DFT results

[r2SCAN] orthorhombic Nb₂BeB [Amm2]: real part of the dielectric function at 633 nm = 5.4, Im(ε) at 633 nm = 21